## V2O5, 2D form, ε_biax = -0.75% in plane
revPBE results
strain energy: 0.722 meV/atom
mean in-plane 2D stress (positive = tensile): -0.984 N/m

## In3GaN4 (space group Pm), +1.2% shear strain between [010] and [100]
DFT (LDA) results
strain energy: 0.359 meV/atom
stress in shear: 0.676 GPa

## HfZr3O8 (space group P-4m2), +2% uniaxial strain along [110], other dimensions held
DFT-PBEsol results
strain energy: 6.009 meV/atom
uniaxial stress (tension positive): 9.140 GPa

## Na6PBi (space group P-6m2, hexagonal), +1.5% (0001) biaxial strain
DFT-r2SCAN results
strain energy: 4.745 meV/atom
average in-plane stress (tensile positive): 0.830 GPa

## HfS2 (space group Fd-3m), +2% biaxial strain in the (111) plane
PET-MAD-S 1.6+D3(BJ) (machine-learned potential) results
strain energy: 6.271 meV/atom
average in-plane stress (tensile positive): 2.140 GPa

## ordered In0.5Ga0.5S, 2D form, ε_biax = +1% in plane
DFT-PBE results
strain energy: 1.245 meV/atom
mean in-plane 2D stress (positive = tensile): 0.812 N/m

## Ga3AsSb2 (space group I-4m2, tetragonal), +1.5% (001) biaxial strain
DFT-PBEsol results
remark: doubtful
strain energy: 2.938 meV/atom

## zinc blende InP (space group F-43m, cubic), -1% (001) biaxial strain
GFN1-xTB (tight binding) results
strain energy: 1.301 meV/atom
average in-plane stress (tensile positive): -0.789 GPa

## In2CTe (space group R3m, rhombohedral), (0001) biaxial strain, ε_∥ = +2%, ε_⊥ = 0
DFT-PBE results
strain energy: 7.507 meV/atom
average in-plane stress (tensile positive): 2.299 GPa

## SbGaSe2Te (space group Pm), +4.5% uniaxial strain along [100], other dimensions held
PBE+D3(BJ) results
remark: doubtful
strain energy: 0.692 meV/atom

## InFe3O6 (space group R3, rhombohedral), +3% (0001) biaxial strain
PET-OMat-S (machine-learned potential) results
strain energy: 20.16 meV/atom
average in-plane stress (tensile positive): 9.392 GPa

## Ba3HfZr2O9 (space group Cmmm, orthorhombic), +3% (001) biaxial strain
DFT-PBEsol results
strain energy: 26.89 meV/atom
average in-plane stress (tensile positive): 9.459 GPa